Simulation summary

## tetragonal GaRu2Sc2Hf (space group I4/mmm, no. 139)
DFT-PBEsol results
density of states within about 0.4 eV of the Fermi level: 0.394 states/eV per atom
shear modulus (Hill average): 70.92 GPa
Young's modulus (Hill average): 182.2 GPa
highest zone-centre vibration of the computed cell: 310.3 cm⁻¹
energy of mixing from Sc3Ru2Ga and Hf3Ru2Ga in the P4/mmm structure: -23.64 meV/atom
Poisson's ratio (Hill average): 0.284

## willemite-II trisilicon tetranitride, neutral Va_{Si} defect, 28-atom simulation cell
hybrid DFT (HSE06) results
calculated widest gap near the Fermi level: 2.903 eV
calculated gap between filled and empty levels: 1.601 eV
net spin moment of the cell: 4 μB
largest spin moment on one atom: 0.511 μB
lab value: undoped Si3N4 (amorphous): band gap 5.0 eV (stoichiometric)

## hexagonal GaInHf4N2 (space group P-6m2, no. 187), As_{N} defect, 1/8 substitution
HISS results
density of states within about 0.4 eV of the Fermi level: 0.265 states/eV per atom

## monoclinic NiW2P3 (space group C2/m, no. 12)
PBEsol+DMFT results
largest lasting moment of a d shell in the paramagnet: 0.052 μB
largest instantaneous moment of a d shell: 0.999 μB
mass enhancement of the quasiparticles: 1.067

## hexagonal Ga3Nb3Ti7Sb3 (space group P-62m, no. 189), neutral Va_{Ti} defect (8-fold site), 32-atom simulation cell
MS0 results
density of states within about 0.4 eV of the Fermi level: 0.812 states/eV per atom

## tetragonal VTa2O6 (space group P42/mnm, no. 136), Na_{V} defect, 1/4 substitution
DFT (r2SCAN) results
remark: not the ground state
lattice constant a: 4.765 Å
lattice constant c: 9.184 Å
mean distance from the doped site to its 6 nearest neighbours: 2.222 Å
change in volume per atom: 0.510 %

## Ni2Se3S, neutral Se_{Ni} defect (next to 2 S and 4 Se) in a sheet, 36-atom supercell, referenced to the pure elements
hybrid DFT (HSE06) results
remark: doubtful: it includes the strain energy of another functional's geometry
formation energy: 2.17 eV

## tetragonal FePdOTe(1 0 1) surface (space group P4/nmm, no. 129), film 7.0 angstroms in thickness
BEEF-vdW results
remark: doubtful: it includes the strain energy of another functional's geometry
surface energy: 0.62 J/m2

## monoclinic In4SSe2Te3 (space group Cm, no. 8), Mg_{In} defect (next to 5 Te), 1/12 substitution
HSE06+D3(BJ) results
density of states within about 0.4 eV of the Fermi level: 0.185 states/eV per atom

## rhombohedral HfTeH2(11-20) surface (space group R3m, no. 160), film 5.3 angstroms in thickness
MS0 results
electron affinity: 4.04 eV

## rhombohedral HfCuNS(11-20) surface (space group R-3m, no. 166), film 7.2 angstroms in thickness
DFT (r2SCAN) results
ionization energy: 5.35 eV

## L12 Ni3Ge
DFT-PBEsol results
volume: 11.0 Å³/atom